DFT results

Within rev-vdW-DF2, Cl substituting for S (ClS) in trigonal Hf2TiSSe5 [P3m1] (1 of 4 replaced) (remark: doubtful: it includes the strain energy of another functional's geometry) is found to have a substitution energy of 0.05 eV. Within HSE06 hybrid DFT, Ru substituting for Mg (RuMg) in akimotoite (magnesium metasilicate) (1 of 14 replaced) is found to have a substitution energy of 5.36 eV. Ga substituting for Ge (GaGe) (4-fold site) in orthorhombic Sr2MgAu4Ge3 [C222] (1 of 9 replaced) was studied in r2SCAN meta-GGA, where its substitution energy equals -0.18 eV. Within r2SCAN meta-GGA, Y substituting for Lu (YLu) in trigonal LuPdSn [P31m] (1 of 9 replaced) is found to have a substitution energy of -0.19 eV. Bi substituting for As (BiAs) in aluminium arsenide (AlAs) (1 of 27 replaced) was studied in HSE06 hybrid DFT, where its substitution energy equals 1.70 eV. Li substituting for Sb in famatinite Cu3SbS4 [I-42m] (1 in 4) was studied in vdW-DF3-opt2 (remark: doubtful: it includes the strain energy of another functional's geometry), where its substitution energy equals -0.84 eV. Within rVV10, Sb substituting for Ti (SbTi) in trigonal TiSnSe4 [P-3m1] (1 of 6 replaced) is found to have a substitution energy of 2.56 eV. Ta substituting for Al (TaAl) in monoclinic WAlO4 [C2/m] (1 of 6 replaced) was studied in HSE06 hybrid DFT (remark: doubtful: it includes the strain energy of another functional's geometry), where its substitution energy equals 2.14 eV. Within PET-MAD-S 1.6 (machine-learned potential), Zn substituting for Mg (ZnMg) (site 3 of 3) in monoclinic Mg5In [C2/m] (1 of 45 replaced) is found to have a substitution energy of 0.09 eV. C substituting for N (CN) (site 2 of 4) in rhombohedral Ga5N4As [R3m] (1 of 16 replaced) was studied in N12 (remark: doubtful: it includes the strain energy of another functional's geometry), where its substitution energy equals 1.03 eV. N substituting for As (NAs) (next to 4 In) in rhombohedral In3Ga2As2Sb3 [R3m] (1 of 8 replaced) was studied in SevenNet-0+D3(BJ) (machine-learned potential), where its substitution energy equals 1.51 eV. Within DFT (PBEsol), Au substituting for Ge (AuGe) in α-PbO2-type germanium(IV) oxide [Pbcn] (1 of 16 replaced) is found to have a substitution energy of 6.63 eV. P substituting for Si in Zr2TaSiC4 [P3m1] (1 in 4) was studied in r2SCAN meta-GGA, where its substitution energy equals 1.51 eV. Within r2SCAN meta-GGA, Sn substituting for Sb (SnSb) in rhombohedral Sr2SbBr [R-3m] (1 of 7 replaced) is found to have a substitution energy of 2.21 eV. Hg substituting for Cd (HgCd) (site 2 of 5) in monoclinic Cd5ZnS3Te3 [Cm] (1 of 15 replaced) was studied in PET-OMat-S (machine-learned potential), where its substitution energy equals 0.92 eV. Within PET-OMat-S (machine-learned potential), Si substituting for Ge in TiNi3Ge2 [P63/mmc] (1 in 12) is found to have a substitution energy of -0.53 eV.